DFT results

rhombohedral AlBNAs (R3m), (11$\bar{2}$0) plane strained biaxially by -2% | MS2 | strain-induced change in total energy: 12.67 meV/atom | half-trace of the in-plane stress tensor (compression negative): -8.352 GPa
orthorhombic ordered Hg$_{0.5}$Zn$_{0.5}$S (Pna2$_{1}$), +2% biaxial strain in (001), no Poisson relaxation | PET-MAD-S 1.6 (machine-learned potential) | strain-induced change in total energy: 7.896 meV/atom | half-trace of the in-plane stress tensor (compression negative): 2.691 GPa
δ′-Ti$_{2}$N, (100) plane strained biaxially by -3% | GFN1-xTB (tight binding) | strain-induced change in total energy: 11.55 meV/atom | half-trace of the in-plane stress tensor (compression negative): -5.932 GPa
cubic PtBe$_{5}$ (F$\bar{4}$3m), under +3.38% shear between [001] and [110] | DFT-PBEsol | strain-induced change in total energy: 5.136 meV/atom | shear component of the stress tensor: 5.543 GPa
monoclinic Cd$_{2}$Pb$_{2}$S$_{3}$Te (Cm), +1.6% strain applied along the [010] axis | PET-MAD-S 1.6 (machine-learned potential) (remark: doubtful: the cells may differ in a second way, such as a distortion that only some of them made, so their differences needn't come from the stated change) | strain-induced change in total energy: 0.003 meV/atom | tension-positive uniaxial stress: 0.069 GPa
rutile TiO2 (P42/mnm), +5.4% shear strain between [110] and [001] | DFT-PBEsol | strain-induced change in total energy: 11.29 meV/atom | shear component of the stress tensor: 6.480 GPa
GaAl3P2Sb2 (R3m), +2.4% shear strain between [11-20] and [1-100] | DFT-r2SCAN | strain-induced change in total energy: 1.876 meV/atom | shear component of the stress tensor: 1.005 GPa
SmNi2P2 (Fmmm, #69), (001) biaxial strain, ε = +3% | SevenNet-l3i5 (machine-learned potential) | strain-induced change in total energy: 15.40 meV/atom | half-trace of the in-plane stress tensor (compression negative): 5.584 GPa
cubic FeAlSr$_{6}$O$_{2}$ (Fm$\bar{3}$m), -1.5% strain applied along the [111] axis | BEEF-vdW (remark: doubtful) | strain-induced change in total energy: 1.354 meV/atom | tension-positive uniaxial stress: -1.025 GPa
rhombohedral FeLaO$_{3}$, -2% strain applied along the [0001] axis | DFT-PBEsol (remark: doubtful) | strain-induced change in total energy: 3.049 meV/atom | tension-positive uniaxial stress: -4.339 GPa
monoclinic Sn$_{2}$HfS$_{5}$Se (Cm), -4.5% strain applied along the [001] axis | rVV10 | strain-induced change in total energy: 6.185 meV/atom | tension-positive uniaxial stress: -2.006 GPa
tetragonal HgCs$_{2}$GeSe$_{4}$ (I$\bar{4}$2m), -1.2% strain applied along the [110] axis | DFT-PBEsol | strain-induced change in total energy: 0.207 meV/atom | tension-positive uniaxial stress: -0.174 GPa
trigonal GaBAs$_{2}$ (P3m1), (0001) plane strained biaxially by +1.2% | PET-OMAD-S+D3(BJ) (machine-learned potential) | strain-induced change in total energy: 3.281 meV/atom | half-trace of the in-plane stress tensor (compression negative): 2.421 GPa
trigonal Ga$_{4}$N$_{3}$As (P3m1), +3% strain applied along the [1$\bar{1}$00] axis | PET-MAD-S 1.6 (machine-learned potential) | strain-induced change in total energy: 5.689 meV/atom | tension-positive uniaxial stress: 4.480 GPa
tetragonal ordered Mg$_{0.5}$Cd$_{0.5}$Se (P$\bar{4}$m2), (100) plane strained biaxially by -0.75% | PET-OMat-S (machine-learned potential) | strain-induced change in total energy: 0.724 meV/atom | half-trace of the in-plane stress tensor (compression negative): -0.542 GPa
SrCaBi4O8 (Cm), +2.4% biaxial strain in the (100) plane, other dimensions held | r2SCAN+D3(BJ) | strain-induced change in total energy: 6.408 meV/atom | half-trace of the in-plane stress tensor (compression negative): 2.338 GPa